Computed values

## F-terminated TiN(111) (a full F monolayer on the sites of the next N layer), reaction F* + HfCp(NMe2)3 → NMe2* + Hf(C5H5)F(NMe2)2 (HfCp(NMe2)3 = (cyclopentadienyl)tris(dimethylamido)hafnium), surface cell area 0.93 nm²
optB88-vdW//r²SCAN+rVV10 results
remark: r2SCAN+rVV10 missed its lab check on barriers; a lower path may exist; a structure isn't fully relaxed; crowded by its periodic images
activation barrier from the adsorbed state: 2.55 eV
ΔE‡ relative to the separated reactants: 1.61 eV

## clean W(110) surface, reaction [C6H5O3P]H* + MoCl5 → [C6H5O3P]MoCl4* + HCl at a full inhibitor layer of phenylphosphonic acid (bound by PhPO3H2 → PC6H6O3* + ½ H2; 2.0 per nm²), 1.48 nm² surface unit cell, gas-phase pressure of 10 Pa
transition-state theory on rev-vdW-DF2//r²SCAN+rVV10 results
remark: not checked against measurements; the adsorbed precursor is ionized, so this holds only at about one per cell; with estimated vibrations
Arrhenius Ea of the reaction from the adsorbed state at 400 °C: 0.58 eV
log10 of the forward rate constant from the adsorbed state (s⁻¹) at 400 °C: 7.1

## amorphous HfO2 surface with an OH density of 6.7 nm⁻², reaction FC6H4NH2* → FC6H4NH2 at a full inhibitor layer of FC6H4NH2 (bound by FC6H4NH2 + OH* → C6H5NF* + H2O; 3.3 per nm²), surface cell area 1.19 nm²
transition-state theory on HSE06-D3(BJ)//r²SCAN+rVV10 results
remark: r2SCAN+rVV10 missed its lab check on layers' densities and losses; one patch of a glass that a learned potential made; the saddle may be that of another motion
log10 of net reaction events per site per second at 150 °C, disregarding competing reactions: 2.4
log10 of net reaction events per site per second at 250 °C, disregarding competing reactions: 5.4
log10 of net reaction events per site per second at 350 °C, disregarding competing reactions: 7.4
log10 of net reaction events per site per second at 450 °C, disregarding competing reactions: 8.8

## clean Ru(0001) surface, reaction AlHMe2 → AlCH3* + H* + CH3* (in which further bonds part too; AlHMe2 = hydridodimethylaluminium), surface cell area 1.01 nm²
r²SCAN+rVV10 results
remark: not checked against measurements
energy change from isolated reactants to adsorbed products, surface annealed: -3.79 eV

## clean Cu(111) surface, reaction Ru(EtCp)(dmpd) → C14H19Ru* + H* (by C-H scission; Ru(EtCp)(dmpd) = (2,4-dimethylpentadienyl)(ethylcyclopentadienyl)ruthenium) at a full inhibitor layer of 3-hexyne (bound by hexyne → C6H9* + ½ H2; 2.7 per nm²), surface cell area 1.48 nm²
r²SCAN+rVV10 results
remark: an unconfirmed saddle; the inhibitors move aside, over an unknown barrier
Bader charge of the reacting Cu atom at the transition state: 0.06 e
Bader charge of the reacting C atom at the transition state: -0.01 e
Bader charge of the reacting H atom at the transition state: -0.22 e

## dried a-SiO2 with strained, exposed Si sites and 1.4 free OH/nm², reaction Ru(EtCp)2 → RuC14H17* + H* (Ru(EtCp)2 = bis(ethylcyclopentadienyl)ruthenium) at a full inhibitor layer of aniline (bound by aniline → C6H6N* + H*; 1.4 per nm²), less one molecule per cell,, 1.45 nm² surface unit cell, gas-phase pressure of 10 Pa
transition-state theory on rev-vdW-DF2//r²SCAN+rVV10 results
remark: not checked against measurements; an unconfirmed saddle; crowded by its periodic images; one patch of a glass that a learned potential made; the slab has a lower form; with estimated vibrations
log10 of net reaction events per site per second at 150 °C, disregarding competing reactions: -0.3
log10 of net reaction events per site per second at 250 °C, disregarding competing reactions: -0.9
log10 of net reaction events per site per second at 350 °C, disregarding competing reactions: -1.6

## clean Mo(110) surface, reaction C3H10NSi* → CH3* + C2H7NSi* at a full inhibitor layer of hexamethyldisilazane (bound by SiMe3(NHSiMe3) → SiC3H10N* + SiC3H9*; 1.3 per nm²), surface cell area 1.54 nm²
transition-state theory on rev-vdW-DF2//r²SCAN+rVV10 results
remark: r2SCAN+rVV10 missed its lab check on layers' densities and losses; with estimated vibrations
Arrhenius parameter Ea for the forward rate constant at 250 °C: 0.80 eV
common logarithm of the forward-reaction rate coefficient in s⁻¹ at 250 °C: 4.8
log10 of the forward turnover frequency in s⁻¹ at 250 °C, neglecting the reverse reaction: 4.8

## amorphous Si3N4 with 4.3 NH2 and 4.3 NH per nm², carrying the product of RuCpEt(CO)2 → RuC9H10O2* (with new covalent bonds), reaction Ru(C5H5)Et(CO)2* + H2 → RuH(C5H5)(CO)2* + C2H6, 1.16 nm² cell, gas at 10 Pa
transition-state theory on r²SCAN+rVV10 results
remark: not checked against measurements; a higher saddle may lie on the way; an approximate top, which may be no true saddle; its edge-sharing tetrahedra may be unusually reactive; one patch of a glass that a learned potential made; the adsorbed and transition states count from slightly different forms of the surface; the reference surface relaxed to a lower form; the slab has a lower form; with estimated vibrations
log10 of net reaction events per site per second at 150 °C, disregarding competing reactions: -19.3
log10 of net reaction events per site per second at 250 °C, disregarding competing reactions: -15.2
log10 of net reaction events per site per second at 350 °C, disregarding competing reactions: -12.3
log10 of net reaction events per site per second at 450 °C, disregarding competing reactions: -10.3